Calculated properties

Q: What does r2SCAN meta-GGA give for orthorhombic AgCrGeS3 (space group Cmcm, no. 63)?
A: The electrons per atom (filled shells, Ag 4d) is 9.8, the band centre from the valence band top (filled shells, Ag 4d) is -3.99 eV, the electrons per atom (filled shells, Cr 3d) is 4.7, the band centre from the valence band top (filled shells, Cr 3d) is -2.37 eV, the electrons per atom (filled shells, Ge 4s) is 1.7 and the band centre from the valence band top (filled shells, Ge 4s) is -7.44 eV.

Q: What does r2SCAN meta-GGA give for tetragonal CeRh2Sn2 (space group P4/nmm, no. 129)?
A: The electrons per atom (filled shells, Ce 5d) is 2.0, the band centre from the Fermi level (filled shells, Ce 5d) is -2.33 eV, the electrons per atom (filled shells, Ce 4f) is 1.2, the band centre from the Fermi level (filled shells, Ce 4f) is -0.42 eV, the electrons per atom (filled shells, Rh 4d) is 8.5 and the band centre from the Fermi level (filled shells, Rh 4d) is -2.46 eV.

Q: What does r2SCAN meta-GGA give for tetragonal La2AsO2 (space group I4/mmm, no. 139)?
A: The electrons per atom (filled shells, As 4p) is 3.8, the band centre from the Fermi level (filled shells, As 4p) is -1.05 eV, the electrons per atom (filled shells, O 2p) is 4.6 and the band centre from the Fermi level (filled shells, O 2p) is -3.39 eV.

Q: What does r2SCAN meta-GGA give for monoclinic silver orthomolybdate (space group Cm, no. 8)?
A: The electrons per atom (filled shells, Ag 4d) is 9.9, the band centre from the valence band top (filled shells, Ag 4d) is -1.80 eV, the electrons per atom (filled shells, Mo 4d) is 3.4, the band centre from the valence band top (filled shells, Mo 4d) is -4.80 eV, the electrons per atom (filled shells, O 2p) is 4.8 and the band centre from the valence band top (filled shells, O 2p) is -3.19 eV.

Task: estimate the r2SCAN+U result for CuZnP4O12 (space group C2/c).
Answer: electrons per atom (filled shells, O 2p) 5.1 and band centre from the valence band top (filled shells, O 2p) -3.32 eV

Q: What does r2SCAN+rVV10 give for monoclinic KMnNpSe3 (space group P21/m, no. 11)?
A: The electrons per atom (filled shells, K 3p) is 6.0, the band centre from the valence band top (filled shells, K 3p) is -14.57 eV, the electrons per atom (filled shells, Mn 3d) is 5.4, the band centre from the valence band top (filled shells, Mn 3d) is -3.68 eV, the electrons per atom (filled shells, Np 6d) is 2.0 and the electrons per atom (filled shells, Np 5f) is 4.2.

Q: What does r2SCAN meta-GGA give for tetragonal Sc2ZrAs2 (space group P4/mbm, no. 127)?
A: The electrons per atom (filled shells, Sc 3d) is 1.9, the band centre from the Fermi level (filled shells, Sc 3d) is -2.15 eV, the electrons per atom (filled shells, Zr 4d) is 3.1, the band centre from the Fermi level (filled shells, Zr 4d) is -1.94 eV, the electrons per atom (filled shells, As 4s) is 1.5 and the band centre from the Fermi level (filled shells, As 4s) is -11.59 eV.

Task: estimate the r2SCAN+rVV10 result for trigonal KPbBiCl6 (space group P-31c, no. 163).
Answer: electrons per atom (filled shells, K 3p) 6.0, band centre from the valence band top (filled shells, K 3p) -11.64 eV, electrons per atom (filled shells, Pb 6s) 2.0, band centre from the valence band top (filled shells, Pb 6s) -5.71 eV, electrons per atom (filled shells, Pb 6p) 1.2 and electrons per atom (filled shells, Bi 6s) 2.0